First-principles data

Formula, Space group, Case, Functional, Result
FePtPd2, P4/mmm, "neutral Pt vacancy, 32-atom cell, from the pure elements", PBEsol, formation energy 1.81 eV
BaSr₂Mg₃O₆, C2, -, PBEsol, calculated band gap 3.06 eV